| compound | functional | remark | Sc-Si distance (new bond in the first product) [Å] | Sc-Si Mayer bond order (new bond in the first product) | Hirshfeld charge on the Sc in the first product [e] |
|---|---|---|---|---|---|
| the gas-phase silylation ScBr3 + Si2Cl6 → Sc(SiCl3)Br2 + SiBrCl3 | ωB97X-D3(BJ) | an atom bridges the metal and another atom in the product | 2.61 | 0.71 | 0.43 |